DFT results

We ran r²SCAN on Ba2ScO3F in I4mm (remark: signs depend on the cell's orientation) and found that its electro-optic tensor element r33 is -3.48 pm/V, its electro-optic tensor element r51 is -1.88 pm/V and its electro-optic tensor element r13 is -1.18 pm/V.
We ran r2SCAN and r2SCAN+rVV10 on gold cyanide (AuCN) in P6mm (remark: signs depend on the cell's orientation) and found that its electro-optic tensor element r51 is -1.78 pm/V, its electro-optic tensor element r13 is -1.22 pm/V and its electro-optic tensor element r33 is 0.60 pm/V.
When PZT 50/50 (Pb2ZrTiO6) in Cm is calculated with r²SCAN (remark: signs depend on the cell's orientation), the electro-optic tensor element r53 is 25.2 pm/V, the electro-optic tensor element r33 is -11.9 pm/V, the electro-optic tensor element r11 is 9.92 pm/V, the electro-optic tensor element r23 is -7.78 pm/V, the electro-optic tensor element r13 is 5.15 pm/V and the electro-optic tensor element r31 is 4.69 pm/V.
We ran r2SCAN and r2SCAN+rVV10 on SnAg2SrSe2S2 in C2 (remark: signs depend on the cell's orientation) and found that its electro-optic tensor element r43 is 3.66 pm/V, its electro-optic tensor element r32 is 3.35 pm/V, its electro-optic tensor element r12 is -2.67 pm/V, its electro-optic tensor element r61 is -2.15 pm/V, its electro-optic tensor element r22 is 0.90 pm/V and its electro-optic tensor element r41 is -0.38 pm/V.
We ran r²SCAN on Ti2Sn3O10 in Cmm2 (remark: signs depend on the cell's orientation) and found that its electro-optic tensor element r42 is 4.89 pm/V, its electro-optic tensor element r51 is -1.04 pm/V, its electro-optic tensor element r23 is -0.98 pm/V, its electro-optic tensor element r13 is 0.34 pm/V and its electro-optic tensor element r33 is -0.30 pm/V.
We ran r²SCAN on Cu2ZnSiS4 in Pmn21 (remark: signs depend on the cell's orientation) and found that its electro-optic tensor element r33 is -1.47 pm/V, its electro-optic tensor element r23 is 0.52 pm/V, its electro-optic tensor element r51 is 0.36 pm/V, its electro-optic tensor element r42 is 0.32 pm/V and its electro-optic tensor element r13 is -0.13 pm/V.
We ran r2SCAN and r2SCAN+rVV10 on ordered Cd0.75Zn0.25Se in P-43m (remark: signs depend on the cell's orientation) and found that its electro-optic tensor element r41 is -3.54 pm/V.
When ordered In0.5Ga1.5O3 in Cm is calculated with r²SCAN (remark: signs depend on the cell's orientation), the electro-optic tensor element r31 is -4.77 pm/V, the electro-optic tensor element r21 is -3.29 pm/V, the electro-optic tensor element r51 is 2.30 pm/V, the electro-optic tensor element r33 is 1.91 pm/V, the electro-optic tensor element r13 is 1.79 pm/V and the electro-optic tensor element r11 is -1.73 pm/V.